Calculated properties

crystal; space group; system; theory; remark; result
beta-Si3N4; -; point defect C_Si, defect charge -1, electron spin 1/2, point symmetry ~C1; PBEsol on HSE06 geometries; this charge is never the stable one; "total spin population on the C atoms 0.55 electrons; total spin population on the N atoms 0.26 electrons; total spin population on the Si atoms 0.19 electrons"
4H-SiC; -; point defect Fe_Si, 4H structure, Si h-site, defect charge -2, spin state S = 2, approximate point group Cs; HSE06 hybrid DFT; sensitive to the k-mesh; "total spin population on the C atoms 0.30 electrons; total spin population on the Fe atoms 3.48 electrons; total spin population on the Si atoms 0.22 electrons"
α-quartz SiO2; -; (C_O + Sn_Si) complex, defect charge +1, electron spin 1/2, point symmetry ~C1; PBEsol on HSE06 geometries; this charge is never the stable one; "total spin population on the C atoms 0.66 electrons; total spin population on the O atoms 0.24 electrons; total spin population on the Si atoms 0.06 electrons; total spin population on the Sn atoms 0.03 electrons"
C; Fd-3m; vacancy of C next to interstitial H, charge -1, spin 1, about C3v symmetry; PBEsol on HSE06 geometries; -; "total spin population on the C atoms 1.90 electrons; total spin population on the H atoms 0.10 electrons"
diamond cubic Si; -; point defect C_i, charge state +1, total spin 1/2, approximate point group C2v; PBEsol on HSE06 geometries; another electronic state than HSE06's; "total spin population on the C atoms 0.19 electrons; total spin population on the Si atoms 0.81 electrons"
bixbyite In2O3; -; (C_O + V_O) complex, defect charge +1, electron spin 1/2, point symmetry ~C1; HSE06 hybrid DFT; this charge is never the stable one; "total spin population on the C atoms 0.74 electrons; total spin population on the In atoms 0.05 electrons; total spin population on the O atoms 0.21 electrons"
monoclinic ZrO2; P21/c; C on O's site, charge +3, spin 1/2, on the O site with 3 Zr at a mean 2.09 Å, about C1 symmetry; HSE06 hybrid DFT; -; "total spin population on the C atoms 0.52 electrons; total spin population on the O atoms 0.29 electrons; total spin population on the Zr atoms 0.20 electrons"